DFT results

Task: estimate the r²SCAN+rVV10 result for C12H30Cl3CoN6 (R-3).
Answer: electrons per atom (filled shells, N 2p) 3.7, band centre from the valence band top (filled shells, N 2p) -5.92 eV, electrons per atom (filled shells, H 1s) 0.6, band centre from the valence band top (filled shells, H 1s) -5.93 eV, electrons per atom (filled shells, Co 3d) 7.4 and band centre from the valence band top (filled shells, Co 3d) -1.45 eV

Q: What does r²SCAN+U give for the bismuth magnesium cobalt oxide BiMgCo$_{3}$O$_{8}$ (R$\bar{3}$m, rhombohedral)?
A: The elastic constant (C11) is 287 GPa, the elastic constant (C12) is 78.6 GPa, the elastic constant (C13) is 63.0 GPa, the elastic constant (C33) is 209 GPa, the elastic constant (C44) is 75.7 GPa and the elastic constant (C14) is -8.4 GPa.

Task: estimate the r²SCAN+rVV10 result for AgSnSb2Te4 (P2/m).
Answer: mean Bader basin volume (Ag) 21.8 Å³, mean Bader basin volume (Sn) 24.9 Å³, mean Bader basin volume (Sb) 26.9 Å³ and mean Bader basin volume (Te) 33.6 Å³

Q: What does r²SCAN+rVV10 give for the rubidium silver strontium chloride Rb$_{2}$Ag$_{2}$SrCl$_{6}$ (C2/m, monoclinic)?
A: The hole mass (along b) is 1.5 m_e, the hole mass (at 15° from a) is 2.2 m_e and the hole mass (at 15° from the normal to the ab plane) is 14 m_e.

Task: estimate the DFT (r2SCAN) result for NaRuF5 (C2/c).
Answer: quadrupole coupling size (Ru) 175 MHz and highest NQR line (Ru) 50.0 MHz

Task: estimate the DFT (r2SCAN) result for AuZn2Sn (Cm).
Answer: reflectance (450 nm) 70 %, reflectance (550 nm) 72 %, reflectance (633 nm) 74 % and reflectance (650 nm) 74 %

Task: estimate the r²SCAN+rVV10 result for the cesium cobalt sulfide Cs$_{2}$CoS$_{2}$ (Ibam, orthorhombic).
Answer: bulk modulus 26 GPa

Q: What does DFT (r2SCAN) give for the barium calcium fluoride Ba$_{2}$CaF$_{6}$ (Immm, orthorhombic)?
A: The r2SCAN gap without the coupling is 7.29 eV.

Task: estimate the hybrid DFT (HSE06) result for BaVOF$_{4}$ (Pca2$_{1}$, orthorhombic).
Answer: sizes of the largest moments within atomic spheres (V) 0.76 μB

Q: What does r²SCAN+rVV10 give for C$_{24}$H$_{30}$CdN$_{4}$O$_{10}$S$_{2}$ (C2, monoclinic)?
A: The bulk modulus is 19 GPa.

Q: What does DFT (r2SCAN) give for intermetallic Mn$_{2}$Pd$_{8}$Ga (Immm, orthorhombic)?
A: The electrons per atom (filled shells, Mn 3d) is 5.4, the band centre from the Fermi level (filled shells, Mn 3d) is -3.01 eV, the electrons per atom (filled shells, Pd 4d) is 9.4, the band centre from the Fermi level (filled shells, Pd 4d) is -2.68 eV, the electrons per atom (filled shells, Ga 4s) is 1.2 and the band centre from the Fermi level (filled shells, Ga 4s) is -6.90 eV.

Task: estimate the r²SCAN+rVV10 result for RbBiH$_{2}$F$_{8}$ (P$\bar{1}$, triclinic).
Answer: nearest neighbours (H–F) 0.95 Å, nearest neighbours (Bi–F) 1.98 Å and nearest neighbours (Rb–F) 2.80 Å

Task: estimate the DFT (r2SCAN) result for YSiB (P$\bar{6}$m2, hexagonal).
Answer: mean interband ε2 from 800 to 2500 nm 29

Task: estimate the hybrid DFT (HSE06) result for RbScGeS$_{4}$ (P2$_{1}$/m, monoclinic).
Answer: computed band gap 2.70 eV

Q: What does DFT (r2SCAN) give for the sodium osmium oxide NaOsO$_{4}$ (I4$_{1}$/a, tetragonal)?
A: The hole mass (in the ab plane) is 5.1 m_e.

Task: estimate the DFT (r2SCAN) result for the calcium magnesium nickel hydride CaMgNiH$_{4}$ (P2$_{1}$3, cubic).
Answer: mean electron mass 2.50 m_e

Task: estimate the DFT (r2SCAN) result for Sc$_{8}$O$_{3}$N$_{5}$ (R$\bar{3}$m, rhombohedral).
Answer: mean Bader basin volume (Sc) 8.9 Å³, mean Bader basin volume (O) 12.7 Å³ and mean Bader basin volume (N) 13.9 Å³

Q: What does DFT (r2SCAN) give for intermetallic Mg$_{2}$PdAl$_{3}$ (R$\bar{3}$m, rhombohedral)?
A: The plasma frequency is 6.06 eV, the rms Fermi velocity is 8.41 ×10⁵ m/s, the resistivity times mean free path is 12.6 ×10⁻¹⁶ Ω m², the lowest plasma frequency is 4.95 eV, the highest plasma frequency is 6.54 eV and the resistivity times mean free path along best axis is 11.1 ×10⁻¹⁶ Ω m².

Task: estimate the r²SCAN shifted to the HSE06 gap result for Ba$_{2}$PaO$_{3}$N (Immm, orthorhombic).
Answer: refractive index at long wavelengths 2.11, electronic permittivity 4.45, refractive index at 589 nm 2.17, birefringence at long wavelengths 0.162, birefringence at 589 nm 0.186 and Abbe number 24

Q: What does r²SCAN+U+rVV10 give for Cs3Mn2Br2Cl5 (I4/mmm)?
A: The mean Bader charge (Cs) is 0.85 e, the mean Bader charge (Mn) is 1.45 e, the mean Bader charge (Br) is -0.77 e and the mean Bader charge (Cl) is -0.78 e.

Task: estimate the r²SCAN + spin-orbit coupling result for Mo3Te2Se4 (P-6m2).
Answer: r2SCAN gap with the coupling 0.56 eV

Q: What does r²SCAN+U+rVV10 shifted to the HSE06 gap give for the thallium manganese bromide TlMnBr$_{6}$ (C2/m, monoclinic)?
A: The computed onset above band gap is 0.19 eV, the onset of direct absorption at 10 per μm is 1.43 eV and the efficiency of an ideal solar cell 0.5 μm thick by direct absorption is 26.6 %.

Q: What does DFT (r2SCAN) give for the zirconium titanium palladium arsenide Zr$_{2}$TiPd$_{4}$As$_{4}$ (Pm, monoclinic) (remark: metallic, and in good metals electrons carry most of the heat)?
A: The bulk over shear modulus is 2.40, the longitudinal sound speed is 5.08 km/s, the transverse sound speed is 2.63 km/s, the mean sound speed is 2.95 km/s, the Debye temperature is 337 K and the minimum lattice thermal conductivity is 0.85 W/(m K).

Q: What does DFT (r2SCAN) give for the scandium osmium carbide Sc$_{3}$OsC$_{4}$ (C2/m, monoclinic)?
A: The elastic constant (C44) is 138 GPa, the elastic constant (C55) is 126 GPa, the elastic constant (C66) is 145 GPa, the elastic constant (C15) is 17.9 GPa, the elastic constant (C25) is 4.0 GPa and the elastic constant (C35) is 15.6 GPa.